HISS gives Al substituting for Ge in GeCr2VSe6 (R3) (1 in 4) (remark: doubtful: the cells may be in different spin or electronic states, so their differences needn't come from the stated change) a net spin magnetisation per cell of 31 μ_B and a maximum atom-resolved spin moment of 3.193 μ_B.
PBEsol predicts that the point defect Cd_{Sc} (15-fold site) in Sc5Si3 (P6_3/mcm) (1 out of 20) has a substitution energy of 1.39 eV.
PBEsol gives the (100) surface plane of BaPtSi3 (I4mm) (4.4 Å thin film) a vacuum work function of 3.55 eV.
r2SCAN+SOC predicts that Bi substituting for Se (next to 3 Ta) in ZrTaSe4 (P-3m1) (1 in 16) (remark: doubtful: it includes the strain energy of another functional's geometry) has a substitution energy of 1.90 eV.
HSE06+D3 predicts that a nanosheet of GaSF (Pnnm) (3L) has a cleavage energy of 0.31 J/m^2.
r2SCAN+rVV10 predicts that Ti5In2As (Fmmm) has a theoretical band gap Eg of 0.00 eV.
LDA predicts that ScAg2InO4 (P-3m1) has a theoretical band gap Eg of 0.80 eV.
PET-MAD-S 1.6 (machine-learned potential) gives K2PdH6 (Fm-3m) a formation energy of -0.26 eV atom⁻¹.
SCAN+rVV10 gives the point defect H_{i}^0 in α-niobium(IV) oxide (in the oxygen-rich limit, using a cell of 48 atoms) (remark: doubtful: it includes the strain energy of another functional's geometry) a defect formation enthalpy ΔHf of 0.93 eV.
HSE06 gives the (001) surface plane of CaCoF4 (I4_1/a) (10.9 Å thin film) an electron affinity of 2.21 eV.
MGGAC gives a (110) film of MgMnRhPt (about 9 Å thick) a magnetic moment per atom of 1.21 μB per atom.
AM05 predicts that the point defect V_{Si}^0 in Ni6BSi2 (P31m) (27-atom supercell) has a density of states N(E) averaged over approximately EF ± 0.4 eV of 0.671 states/eV per atom.
LDA gives the point defect V_{Cs}^0 in CsRhSe2 (R3m) (28-atom supercell, referenced to the pure elements) (remark: doubtful: it includes the strain energy of another functional's geometry) a defect formation enthalpy ΔHf of 1.72 eV.
PBEsol gives Rh substituting for Si in Ba3SiO5 (I4/mcm) (1 in 4) a net spin magnetisation per cell of 1 μ_B and a maximum atom-resolved spin moment of 0.418 μ_B.
vdW-DF3-opt1 gives the point defect V_{W}^0 (site 1 of 3) in W3ReS2Se6 (Pm) (24-atom supercell) a density of states N(E) averaged over approximately EF ± 0.4 eV of 0.464 states/eV per atom.
r2SCAN+rVV10 gives the point defect O_{N} (next to 6 Hf) in Hf3ZrCN2 (R3m) (1 out of 8) a substitution energy of -1.36 eV.